DFT results

MnNb₂O₆ in C2/m
functional: r2SCAN+U
minimum of the donor d character at the valence band edge and the acceptor d character at the conduction band edge: 50 %

Gd3Pt13Pb2 in Imm2
functional: DFT-r2SCAN
crystal density: 17.13 g cm⁻³
ΔE vs. competing phases: 9 meV atom⁻¹
cohesive energy: 5.84 eV atom⁻¹
total DOS at the Fermi energy: 0.48 per eV per atom

Li2PtIn2 in Pn-3m
functional: DFT-PBE
E_form: -0.36 eV atom⁻¹

UAu₂Ga₂ in I4/mmm
functional: DFT-PBE
V/N: 20.5 Å³/atom